Sn2ZnMgSr (#129) | DFT-r2SCAN | density of states at the Fermi energy: 0.24 per eV per atom
CsRh5Te8 (C2/m) | r²SCAN+rVV10 | density of states at the Fermi energy: 0.34 per eV per atom
chromium phosphide (#62) | DFT-r2SCAN | density of states at the Fermi energy: 0.21 per eV per atom
Sn4SrSe8 (#166) | r²SCAN+rVV10 | density of states at the Fermi energy: 0.40 per eV per atom
LaAg2In (Fm-3m) | DFT-r2SCAN | density of states at the Fermi energy: 0.36 per eV per atom
Ga3Pd2Mg4 (#12) | DFT-r2SCAN | density of states at the Fermi energy: 0.26 per eV per atom
Ru4Ta3Ge (#47) | DFT-r2SCAN | density of states at the Fermi energy: 0.66 per eV per atom
Ti6RhIr (Cmmm) | DFT-r2SCAN | density of states at the Fermi energy: 0.57 per eV per atom